Simulation summary

SCAN predicts that cubic Li2AuIn [F-43m] has a DOS near E_F (about ±0.2 eV) of 0.287 states/eV per atom and an average electron speed at the Fermi level of 11.21 10⁵ m/s.
DFT (PBEsol) gives cubic LaZn [Pm-3m] (on the lattice of YZn) a DOS near E_F (about ±0.2 eV) of 0.875 states/eV per atom and an average electron speed at the Fermi level of 5.327 10⁵ m/s.
DFT (PBEsol) predicts that hexagonal Ta2NbN3 [P-62m] has a DOS near E_F (about ±0.2 eV) of 0.126 states/eV per atom, a direction-averaged Drude plasma frequency of 3.204 eV, an in-plane Drude plasma frequency of 3.202 eV, a c-axis Drude plasma frequency of 3.209 eV, a direction-averaged ρλ of 32.76 10⁻¹⁶ Ω m² and an in-plane ρ_0 × λ (⊥ c) of 32.74 10⁻¹⁶ Ω m².
WC predicts that VC2 [P6/mmm] (on the lattice of VB2) has a DOS near E_F (about ±0.2 eV) of 0.665 states/eV per atom, an average electron speed at the Fermi level of 5.463 10⁵ m/s and a max. atomic spin moment m_s of 0.000 μ_B.
MS2 predicts that hcp Ag [P63/mmc] (started as hcp) has a DOS near E_F (about ±0.2 eV) of 0.290 states/eV per atom and an average electron speed at the Fermi level of 12.82 10⁵ m/s.
r2SCAN meta-GGA predicts that CsCl-type MgAg (+1.5% biaxial strain in the (001) plane) has a DOS near E_F (about ±0.2 eV) of 0.264 states/eV per atom, an average electron speed at the Fermi level of 13.17 10⁵ m/s, a direction-averaged Drude plasma frequency of 8.614 eV, an in-plane Drude plasma frequency of 8.639 eV, a c-axis Drude plasma frequency of 8.565 eV and a direction-averaged ρλ of 9.221 10⁻¹⁶ Ω m².
DFT (PBE) predicts that orthorhombic AsAlNP [Pmm2] has a DOS near E_F (about ±0.2 eV) of 0.200 states/eV per atom and an average electron speed at the Fermi level of 6.319 10⁵ m/s.
DFT (PBEsol) gives alpha-Ti [P63/mmc] (at 10 GPa) a DOS near E_F (about ±0.2 eV) of 0.993 states/eV per atom, an average electron speed at the Fermi level of 2.702 10⁵ m/s, a Hill-averaged shear modulus G_H of 45.95 GPa, a Hill-averaged Young's modulus of 125.3 GPa, a c11 of 215.3 GPa and a c12 of 125.6 GPa. Measurements on Ti (P63/mmc) at ambient pressure find a shear modulus of 43.8 GPa (293 K) and a C11 of 162.4 GPa (single crystal). Measurements on Ti (hcp, P63/mmc) at ambient pressure find a Young's modulus of 116 GPa. Measurements on Ti (α, hexagonal close-packed, P63/mmc) at ambient pressure find a C12 of 92 GPa (single crystal, 298 K, adiabatic).
r2SCAN meta-GGA predicts that AuLi [P63/mmc] has a DOS near E_F (about ±0.2 eV) of 0.239 states/eV per atom.
MS2 predicts that NbP [P-6m2] has a DOS near E_F (about ±0.2 eV) of 0.230 states/eV per atom and an average electron speed at the Fermi level of 3.178 10⁵ m/s.
DFT (PBEsol) predicts that tetragonal Hf2MoNbN4 [I-4m2] has a DOS near E_F (about ±0.2 eV) of 0.526 states/eV per atom.
DFT (PBE) gives diamond-cubic Ge [Fd-3m] (-1.5% biaxial strain in the (001) plane) a DOS near E_F (about ±0.2 eV) of 0.024 states/eV per atom, a total energy per atom referenced to zero strain of 3.979 meV/atom and a ⟨σ_∥⟩ (tension positive) of -1.829 GPa.
SCAN predicts that hexagonal close-packed Ru (at 3 GPa) has a DOS near E_F (about ±0.2 eV) of 0.715 states/eV per atom and an average electron speed at the Fermi level of 7.301 10⁵ m/s.
DFT (PBEsol) predicts that tetragonal Pt2GeSi [P4/mmm] has a DOS near E_F (about ±0.2 eV) of 0.480 states/eV per atom, an average electron speed at the Fermi level of 6.753 10⁵ m/s, a direction-averaged Drude plasma frequency of 6.748 eV, an in-plane Drude plasma frequency of 6.746 eV, a c-axis Drude plasma frequency of 6.752 eV and a direction-averaged ρλ of 8.484 10⁻¹⁶ Ω m².
DFT (PBE) gives cubic Laves phase LaAl2 [Fd-3m] a DOS near E_F (about ±0.2 eV) of 0.632 states/eV per atom.
DFT-LDA predicts that anti-NiAs-type NbN has a DOS near E_F (about ±0.2 eV) of 0.208 states/eV per atom and an average electron speed at the Fermi level of 4.648 10⁵ m/s.
rev-vdW-DF2 predicts that CrB-type NiB (+3% biaxial strain in the (001) plane, other dimensions held) has a DOS near E_F (about ±0.2 eV) of 0.330 states/eV per atom, an average electron speed at the Fermi level of 4.147 10⁵ m/s, a total energy per atom referenced to zero strain of 24.91 meV/atom and a ⟨σ_∥⟩ (tension positive) of 15.65 GPa.
DFT-LDA predicts that Ti2AlC MAX phase [P63/mmc] (+3% biaxial strain in the (0001) plane, other dimensions held) has a DOS near E_F (about ±0.2 eV) of 0.332 states/eV per atom.
DFT (PBEsol) predicts that ScAg2 [I4/mmm] has a DOS near E_F (about ±0.2 eV) of 0.401 states/eV per atom, an average electron speed at the Fermi level of 5.088 10⁵ m/s, a Hill-averaged shear modulus G_H of 40.45 GPa, a Hill-averaged Young's modulus of 107.5 GPa, a c11 of 124.5 GPa and a c12 of 105.2 GPa.
DFT-LDA predicts that hexagonal NiSb (at 15 GPa) has a DOS near E_F (about ±0.2 eV) of 0.423 states/eV per atom.
r2SCAN meta-GGA gives tetragonal TaZrC2 [I41/amd] a DOS near E_F (about ±0.2 eV) of 0.264 states/eV per atom.
DFT (PBEsol) predicts that cubic CoAl [Pm-3m] (on the lattice of IrAl) has a DOS near E_F (about ±0.2 eV) of 0.724 states/eV per atom, an average electron speed at the Fermi level of 2.520 10⁵ m/s and a max. atomic spin moment m_s of 0.002 μ_B.
DFT (PBEsol) gives V2C [P-3m1] (on the lattice of Ta2C) (remark: doubtful) a DOS near E_F (about ±0.2 eV) of 0.941 states/eV per atom and an in-plane ρ_0 × λ (⊥ c) of 19.32 10⁻¹⁶ Ω m².
DFT-LDA gives hexagonal LaCu2 [P6/mmm] (at 2.5 GPa) a DOS near E_F (about ±0.2 eV) of 0.589 states/eV per atom, an average electron speed at the Fermi level of 5.464 10⁵ m/s, a direction-averaged Drude plasma frequency of 5.421 eV, an in-plane Drude plasma frequency of 5.825 eV, a c-axis Drude plasma frequency of 4.504 eV and a direction-averaged ρλ of 10.47 10⁻¹⁶ Ω m².